First-principles data

NbVIr2Sn2 (space group Pm), iridium-193 Mössbauer spectra / DFT-r2SCAN / average Mössbauer isomer shift (IS) referenced to iridium metal: 1.07 mm/s
LiPaICl4 (space group C2/m) / r2SCAN+rVV10 / average volume per atom: 29.4 Å^3/atom
BaMg2F7 (space group Cmmm) / DFT-r2SCAN / Ba 5p PDOS per atom integrated over occupied states: 6.0 / band center ε_5p − E_VBM of occupied Ba states: -8.55 eV / F 2p PDOS per atom integrated over occupied states: 5.7 / band center ε_2p − E_VBM of occupied F states: -1.50 eV
Pb2InBr5 (space group P2_1/c) / DFT-HSE06 / calculated smallest direct gap: 3.08 eV / calculated E_g (with SOC): 2.63 eV / calculated min. direct gap (incl. SOC): 2.63 eV